* oxygen vacancy with incorporated hydrogen near the interface between amorphous HfO2 and the amorphous In2O3 beneath it, 1.3 Å into the amorphous In2O3 from interface 1: TASK (remark: one site in one model; one charge is only metastable; the glass itself may hold the carrier; the passivant doesn't stay bonded at the defect; its depth differs with its charge; the same calculation in HSE06 missed its lab check) defect level (+3/+1) above E_V of a-In2O3 2.15 eV